Computed values

Crystal, Case, Functional, Remark, Result
reaction chain-C6* → 2 CCC* on Al/Rh-terminated RhAl(110), chain-C6: a chain of bare carbon atoms, r²SCAN+rVV10//rev-vdW-DF2, the same calculation in rev-vdW-DF2 missed its lab check; a much lower path may exist, activation barrier relative to the adsorbed reactant 2.13 eV
reaction Al(EtCp)Cl2* → AlCl2* + (EtCp)* on Al/Ir-terminated IrAl(110), -, r²SCAN+rVV10//rev-vdW-DF2, the same calculation in rev-vdW-DF2 missed its lab check, activation barrier relative to the adsorbed reactant 0.77 eV; TS energy vs. gas-phase reactant -2.85 eV
CH2NH2* → CHNH2* + H* on the Si-terminated NbSi2(10-12) surface, -, rev-vdW-DF2, this method missed its lab check; the surface itself rearranges, activation barrier relative to the adsorbed reactant 1.11 eV
reaction NiCp(NO)* → Ni(Cp)* + NO* on Ni-terminated δ-Ni2Si(100) (axes b < a < c), -, RPBE//rev-vdW-DF2, -, activation barrier relative to the adsorbed reactant 0.44 eV; TS energy vs. gas-phase reactant -0.90 eV
breakup of surface-bound CNH into adsorbed NH and a C adatom on the Si-terminated (011) face of PtSi (unit cell edges b < a < c), -, optB88-vdW//rev-vdW-DF2, the same calculation in rev-vdW-DF2 missed its lab check; the surface itself rearranges, activation barrier relative to the adsorbed reactant 2.18 eV
the reaction N2* → 2 N* on Rh(111) precovered with 4.0 NH per nm², 1.01 nm² cell, rev-vdW-DF2, this method missed its lab check on clean surfaces' barriers, "activation barrier relative to the adsorbed reactant 2.41 eV; reverse barrier height, Eb,rev, from products at infinite separation on the surface 2.60 eV; TS energy vs. gas-phase reactant 1.85 eV; TS energy shift, covered minus clean surface, gas-referenced 0.30 eV"
dissociation of SiBrCl* into SiBr* and Cl* on Si-terminated hexagonal MoSi2(10-11), -, RPBE//rev-vdW-DF2, -, activation barrier relative to the adsorbed reactant 0.27 eV
dissociation step Mo(NH2)(HI)I(ad) → Mo(NH2)I(ad) + HI(ad) on β-Mo2N(001) with mixed Mo/N termination, -, rev-vdW-DF2, this method missed its lab check, activation barrier relative to the adsorbed reactant 0.32 eV
Al(acac)Cl2* → Al(acac)Cl* + Cl* on the Al/Ni-terminated NiAl(110) surface, acac: acetylacetonate, rev-vdW-DF2, this method missed its lab check, activation barrier relative to the adsorbed reactant 0.03 eV; TS energy vs. gas-phase reactant -1.01 eV
decomposition of surface-bound SiF3N(CH3)2 to surface-bound N(CH3)2 and SiF3 on silicon-terminated C54-TiSi2(111), -, RPBE//rev-vdW-DF2, "the barrier may be too low, as DFT didn't follow the whole path; DFT didn't follow the whole path; the reactant is unbound in this method, so this means little", activation barrier relative to the adsorbed reactant 0.93 eV
AlH2* → AlH* + H* on the Al-terminated Al3Ta(110) surface, -, r²SCAN+rVV10//rev-vdW-DF2, the same calculation in rev-vdW-DF2 missed its lab check; the saddle has no imaginary mode on a rigid slab; the top lies below the separated reactants or products, activation barrier relative to the adsorbed reactant 0.48 eV
the reaction MoCl5* → MoCl4* + Cl* on Mo(110) precovered with 10.7 H per nm², 1.12 nm² cell, RPBE//rev-vdW-DF2, "the layer rearranges into a higher form than its reference, and a lower one may exist; an adsorbed state may be short-lived; it may split as it lands; a ligand has nearly left the adsorbed molecule; the saddle has no imaginary mode on a rigid slab", activation barrier relative to the adsorbed reactant 0.02 eV
the reaction Ru(tmm)(CO)3* → Ru(CO)3* + tmm* on Ru(0001) precovered with 10.1 O per nm², "1.59 nm² cell, tmm: trimethylenemethane", RPBE//rev-vdW-DF2, "the barrier may be far too high, as the path may not begin at the reactant's lowest pose; DFT didn't follow the whole path; the reactant is unbound in this method, so this means little", activation barrier relative to the adsorbed reactant 1.71 eV
dissociation of adsorbed CH3CCH into adsorbed CH3CC and H on the Al/Co-terminated CoAl(110) surface, -, optB88-vdW//rev-vdW-DF2, the same calculation in rev-vdW-DF2 missed its lab check, activation barrier relative to the adsorbed reactant 1.03 eV; TS energy vs. gas-phase reactant -1.75 eV
the reaction Al(CH3CH(CH2)CH3)3F* → Al(CH3CH(CH2)CH3)3* + F* on Al-terminated RuAl(100), -, RPBE//rev-vdW-DF2, "only an estimate, as no saddle converged; the top lies below the separated reactants or products", activation barrier relative to the adsorbed reactant 0.35 eV
dissociation of adsorbed CH3CHCH into adsorbed CH3CCH and H on the Al/Sc-terminated Al3Sc(111) surface, -, r²SCAN+rVV10//rev-vdW-DF2, the same calculation in rev-vdW-DF2 missed its lab check, activation barrier relative to the adsorbed reactant 0.44 eV